Mg4ZnSe5 (Cmc21) was studied in r2SCAN+rVV10, where its G-modulus equals 18 GPa and its elastic modulus equals 50 GPa. Zr5Al2C3 (R-3m, No. 166) was studied in r2SCAN, where its theoretical energy band gap equals 0.00 eV. Within r2SCAN, Bi7SnRu16O48 (Cm) (remark: the magnetic order is undecided) is found to have a largest site-resolved magnetic moment of 1.33 μB, a μ0M of 0.12 T and an energy change from FM to the most stable non-FM ordering of -44 meV per magnetic atom. NaSn3Te4 (Cmmm) was studied in r2SCAN+rVV10, where its volume per atom equals 30.7 Å³/atom. Within the study of a defect (r2SCAN+rVV10, along one configuration coordinate), a gallium-for-tin substitution in 4H-SnS2 is found to have a Huang-Rhys factor of the defect of 20.1 and a width of the acceptor-related luminescence band at room temperature of 0.41 eV. Within the study of a defect (r2SCAN, against HSE06's band edges), a zinc interstitial defect in Sr3Ga2O6 (I4/mmm, No. 139) is found to have an energy of formation of the defect with the Fermi energy at the gap centre, in the growth limit that favours it of 1.12 eV and an energy to form the interstitial from its elemental reservoir at a mid-gap Fermi level of 1.09 eV. A (0001)-oriented surface of Mg4NiO4(OH)2 (P-3, No. 147) was studied in r2SCAN+U+rVV10, where its IP equals 3.11 eV. Within r2SCAN, a (010)-oriented surface of monoclinic Cu2GeS3 (Cc, No. 9) is found to have a γ_surf of 0.48 J m⁻². A dilute Sn solute in FeB-type TiSi (Pnma) was studied in r2SCAN, where its heat of solution of tin on the silicon sublattice equals 1.46 eV, its enthalpy of solution of Sn substituting for Si at the solubility limit equals 1.46 eV, its ΔV per Sn-for-Si substitution equals 10.9 Å3 and its Sn–vacancy binding energy for Sn on the Si site equals 0.97 eV. Within r2SCAN, Co2Ni4Cu (R-3m, No. 166) is found to have a G-modulus of 94 GPa and an elastic modulus of 246 GPa. Within r2SCAN, Ba3GaO (Pm-3m, No. 221) is found to have a largest site-resolved magnetic moment of 0.32 μB, a μ0M of 0.05 T, a modulus of the electron spin polarization P(EF) of 39 % and an energy change from FM to the most stable non-FM ordering of 15 meV per magnetic atom. Within r2SCAN, a (10-10)-oriented surface of GdAgGe (P-62m, No. 189) is found to have a γ_surf of 1.37 J m⁻². Within r2SCAN+rVV10, kesterite AgCuZnSnS4 is found to have a magnetization M of 0.00 μ_B/atom. Within HSE06, Mg2InN (P63/mmc, No. 194) is found to have a magnetization M of 0.00 μ_B/atom. A (001)-oriented surface of GeAsSe (Pnna, No. 52) was studied in r2SCAN+D4, where its IP equals 5.89 eV. Within r2SCAN, Zr4Ga2AlC6 (P63/mmc, No. 194) (spin-restricted) is found to have a heat of formation of -0.54 eV atom⁻¹. A (105)-oriented surface of Y3SiS2 (Immm, No. 71) was studied in r2SCAN+rVV10, where its work function φ equals 2.90 eV. A (0001)-oriented surface of AlB2-type BaGa2 was studied in r2SCAN, where its γ_surf equals 0.85 J m⁻². La2ZrO5 (Pnma) was studied in r2SCAN, where its theoretical lowest direct bandgap equals 4.65 eV. Within r2SCAN, InTaS2 (P-6m2, No. 187) is found to have a volume per atom of 20.9 Å³/atom. Within HSE06, CuGa2AsSe2 (I-4m2, No. 119) is found to have a theoretical lowest direct bandgap of 0.89 eV and a theoretical E_gap with SO coupling of 0.81 eV. Ag2CdSiTeSe3 (Cm, No. 8) (start: r²SCAN) was studied in G0W0@r2SCAN, where its smallest vertical quasi-particle gap at the G₀W₀ level with an r²SCAN reference equals 1.38 eV and its r2SCAN-based G0W0 direct–fundamental gap difference equals 0.03 eV. Within r2SCAN+rVV10, the (010) surface of LuMoO4 (P2/c) (on: cation) is found to have an adsorption energy for CO bound to a cationic metal or metalloid centre of -0.51 eV, an adsorption energy for H2O bound to a cationic metal or metalloid centre of -1.15 eV and a ΔΔE_ads(CO − H2O) at a metal/metalloid ion site of 0.64 eV. Within TASK, orthorhombic MgSiN2 (Pna21) is found to have an excess of the minimum direct energy gap over Eg (DFT, TASK functional) of 0.40 eV.